ordered Cs₀.₅Na₀.₅F (#123) by PBE (remark: doubtful: the cell and its end members may not have kept one structure) -> CsF–NaF mixing energy (Fm3̄m endmembers as reference) 219.0 meV atom⁻¹
ordered Cs₀.₇₅Na₀.₂₅F (#221) by PBE (remark: doubtful: the cell and its end members may not have kept one structure) -> CsF–NaF mixing energy (Fm3̄m endmembers as reference) 128.9 meV atom⁻¹